DFT results

## OH-terminated α-cristobalite SiO2(101) with 4.9 OH nm⁻² as single silanols, reaction Sn-O-H* + LaCp3 → Sn-O-La(C5H5)2* + CpH (next cycle's ligand exchange; following O-H* + SnCl4 → O-SnCl3* + HCl and then O-SnCl3* + H2O → O-SnCl2(OH)* + HCl and then O-SnCl2(OH)* + H2O → O-SnCl(OH)2* + HCl and then O-SnCl(OH)2* + H2O → O-Sn(OH)3* + HCl; the grafted Sn is bonded to one O and one OH of the surface), 1.63 nm² cell
rev-vdW-DF2//r2SCAN+rVV10 results
remark: r2SCAN+rVV10 missed its lab check on barriers; the path ends above the lowest product, and the step's own rise may be far lower; the starting surface has a lower form
overall ΔE‡ including the desorption step (greatest rise from any state to any that follows it): 1.23 eV